DFT results

GaN, Cd–Cd complex (Cd_{Ga}–Cd_{Ga}), charge +1, spin 3/2, about C1 symmetry, nucleus: Ga with 4 N at 1.94 to 1.95 Å, 3.85 Å from the atom with the most spin, mean of 2 alike
functional: HSE
remark: the isotropic part lacks core polarization
A_iso(⁶⁹Ga): -30.6 MHz
b(⁶⁹Ga) (axial hf term, A∥ = a + 2b): 1.06 MHz